Calculated properties

## c-boron nitride, Mn replacing B, charge +2, spin 1, about Td symmetry, nucleus: B with 4 N at 1.56 to 1.57 Å, 3.63 Å from the atom with the most spin, mean of 6 alike
HSE results
nuclear quadrupole coupling constant of ¹¹B: -0.25 MHz
EFG asymmetry parameter η: 0.76
Voronoi atomic spin population ρ: 0.000 electrons